Calculated properties

r2SCAN+D3(BJ)-ATM predicts that CdZnP4 (Pc, No. 7) has a static dielectric constant κ of 10.3.

r2SCAN meta-GGA predicts that Mg2SiS4 (Fd-3m, No. 227) has a static dielectric constant κ of 11.0.

r2SCAN meta-GGA predicts that WLu5YO12 (P1, No. 1) has a static dielectric constant κ of 23.5.

GGA-PBEsol gives GaAl2Lu2N5 (R-3m, No. 166) (-1.2% uniaxial strain parallel to [1-100]) a static dielectric constant κ of 38.2.